r²SCAN with HSE06 band edges run on sinoite (Si2ON2), Ti at the Si position (Ti(Si)) (remark: this method missed its lab check on levels) finished: ZPL for capture of a valence-band hole (initial charge state -1) = 4.66 eV, Franck–Condon shift for hole capture at charge -1 = 0.94 eV, average phonon energy for hole capture in charge state -1 = 102 meV, lower bound to the Huang-Rhys S factor for hole capture at a centre in charge state -1 = 9.2, classical barrier height Eb for nonradiative h⁺ capture at q = -1 = 3.71 eV, photoluminescence linewidth at 300 K for recombination of a valence-band hole with the defect in charge state -1 = 0.74 eV